Ba6AmO8 [Fm-3m]
functional: r²SCAN
sizes of spin moments (with spin-orbit coupling, Am): 4.42 μB
net spin moment (with spin-orbit coupling): 4.84 μB per formula unit

Li4NpO5 [I4/m]
functional: r²SCAN+U
sizes of spin moments (with spin-orbit coupling, Np): 0.92 μB

UNiB4 [I4/mmm]
functional: r²SCAN
sizes of spin moments (with spin-orbit coupling, U): 1.47 μB

NpCoGe [P-1]
functional: r²SCAN
sizes of spin moments (with spin-orbit coupling, Np): 3.40 μB
sizes of spin moments (with spin-orbit coupling, Co): 1.43 μB
net spin moment (with spin-orbit coupling): 2.48 μB per formula unit